Computed values

compound; space group; case; method; remark; substitutional energy [eV]
SnGe2SeTe2; P3m1, #156; selenium-site phosphorus (P(Se)), sublattice concentration 1/4; MACE-MPA-0 (machine-learned potential); doubtful: it includes the strain energy of another functional's geometry; 0.92
Si3CGe2; P3m1, #156; carbon-site nitrogen (N(C)), +2.25% biaxial strain in the (0001) plane (indexed on the ordered cell), 1 in 4; DFT (PBEsol); -; -2.11